DFT results

Crystal & Symmetry & Method & Result & experiment \\
\hline
I1 La3 P2 & Immm & r²SCAN+rVV10 & mass density 5.69 g/cc; cohesion energy 5.23 eV per atom; total DOS at the Fermi energy 0.441 per eV per atom & - \\
Ba3 La1 Sb1 Se3 & P4/mmm & r²SCAN+rVV10 & mass density 5.28 g/cc; cohesion energy 4.87 eV per atom & - \\
tetragonal Na3SbS4 & P-421c & r²SCAN+rVV10 & mass density 2.92 g/cc; signed distance to the hull of all other phases (positive above) -20 meV/atom; cohesion energy 3.26 eV per atom & - \\
Zn2VN3 & Cmc21 & r²SCAN+rVV10 & mass density 5.45 g/cc; signed distance to the hull of all other phases (positive above) -113 meV/atom; cohesion energy 4.42 eV per atom & - \\
BiI2Br & Pnma & r²SCAN+D4 & mass density 5.39 g/cc; signed distance to the hull of all other phases (positive above) 37 meV/atom & - \\
lanthanum dihydride & P$\bar{6}$2m & r²SCAN & mass density 5.56 g/cc; signed distance to the hull of all other phases (positive above) 170 meV/atom; cohesion energy 3.43 eV per atom; total DOS at the Fermi energy 0.48 per eV per atom & LaH2 (fcc, Fm-3m): density 5.14 g/cm³ \\
As1 C2 Mg2 N3 & C2 & optB86b-vdW & mass density 2.01 g/cc; signed distance to the hull of all other phases (positive above) 441 meV/atom & - \\
barium zinc fluoride & I4$_{1}$/a & r²SCAN & mass density 4.64 g/cc; signed distance to the hull of all other phases (positive above) 47 meV/atom; cohesion energy 4.53 eV per atom & - \\
Ac1 Mg2 & P6$_{3}$/mmc & r²SCAN & mass density 4.98 g/cc; signed distance to the hull of all other phases (positive above) 12 meV/atom; cohesion energy 2.45 eV per atom; total DOS at the Fermi energy 1.01 per eV per atom & - \\
Br3 Ca1 In1 Se1 & P3m1 & r²SCAN+rVV10 & mass density 4.10 g/cc; signed distance to the hull of all other phases (positive above) 34 meV/atom; cohesion energy 3.54 eV per atom & - \\
TlC2O2 & P-1 & r²SCAN+rVV10 & mass density 5.73 g/cc; cohesion energy 5.36 eV per atom & - \\
Er1 Mg2 Sr1 & P4/mmm & r²SCAN & mass density 4.04 g/cc; total DOS at the Fermi energy 0.83 per eV per atom & - \\
F4 La1 Li1 & I4$_{1}$/a & r²SCAN & mass density 4.48 g/cc; signed distance to the hull of all other phases (positive above) 43 meV/atom; cohesion energy 5.52 eV per atom & - \\
Al2 Bi1 S4 & P4/nnc & r²SCAN+rVV10 & mass density 3.87 g/cc; signed distance to the hull of all other phases (positive above) -19 meV/atom; cohesion energy 4.22 eV per atom & - \\
Ca3MgTiN4 & Pnna & r²SCAN & mass density 3.09 g/cc; signed distance to the hull of all other phases (positive above) 43 meV/atom; cohesion energy 4.81 eV per atom & - \\
Bi1 Br1 Cl2 & Cmcm & r²SCAN+D4 & mass density 4.75 g/cc; signed distance to the hull of all other phases (positive above) 71 meV/atom & - \\
trisodium vanadate & Pmn2$_{1}$ & r²SCAN & mass density 2.60 g/cc; signed distance to the hull of all other phases (positive above) -82 meV/atom; cohesion energy 4.75 eV per atom & Na3VO4 (cubic): density 2.722 g/cm³ \\
F4 N1 Na1 W1 & Cc & r²SCAN & mass density 4.67 g/cc; signed distance to the hull of all other phases (positive above) 4 meV/atom; cohesion energy 4.91 eV per atom & - \\
N1 O2 Pr1 Zr1 & P2$_{1}$/c & r²SCAN & mass density 6.62 g/cc; signed distance to the hull of all other phases (positive above) 25 meV/atom & - \\
Cs2 Li6 S3 Se1 & Cm & r²SCAN+rVV10 & mass density 3.01 g/cc; signed distance to the hull of all other phases (positive above) 49 meV/atom; cohesion energy 3.35 eV per atom & - \\
lanthanum(III) sulfate & C2/c & r²SCAN & mass density 3.74 g/cc; signed distance to the hull of all other phases (positive above) -110 meV/atom; cohesion energy 5.33 eV per atom & density 3.6 g/cm³ (given as specific gravity) \\
Ga2 In1 Se3 & C2/m & r²SCAN+rVV10 & mass density 5.18 g/cc; signed distance to the hull of all other phases (positive above) 16 meV/atom; cohesion energy 3.46 eV per atom & - \\
Sc1 Tc2 Zr1 & Fm$\bar{3}$m & r²SCAN & mass density 8.01 g/cc; signed distance to the hull of all other phases (positive above) 109 meV/atom; total DOS at the Fermi energy 1.00 per eV per atom & - \\
Nb1 Rb1 S3 & Cmc2$_{1}$ & r²SCAN+rVV10 & mass density 3.54 g/cc; cohesion energy 4.65 eV per atom & - \\